DFT results

Tl2O (thallium(I) oxide) (No. 166), freestanding sheet, 2-layer slab; r²SCAN+D4; electron affinity 3.78 eV